First-principles data

r2SCAN predicts that cubic Sr-La-Rh compound SrLaRh₄ in F-43m has a mean Bader basin volume (Sr) of 16.0 Å³, a mean Bader basin volume (La) of 20.1 Å³ and a mean Bader basin volume (Rh) of 19.2 Å³.

r²SCAN+rVV10 gives CsHoS2 in P63/mmc a mean Bader basin volume (Cs) of 34.4 Å³, a mean Bader basin volume (Ho) of 15.4 Å³ and a mean Bader basin volume (S) of 31.4 Å³.

r2SCAN gives tetragonal Co-Ir-Zn compound CoIrZn in I4mm a mean Bader basin volume (Co) of 10.7 Å³, a mean Bader basin volume (Ir) of 17.0 Å³ and a mean Bader basin volume (Zn) of 10.7 Å³.

r²SCAN+rVV10 predicts that cubic cesium sodium gadolinium iodide Cs₂NaGdI₆ in Fm-3m has a mean Bader basin volume (Cs) of 44.8 Å³, a mean Bader basin volume (Na) of 9.3 Å³, a mean Bader basin volume (Gd) of 17.8 Å³ and a mean Bader basin volume (I) of 54.9 Å³.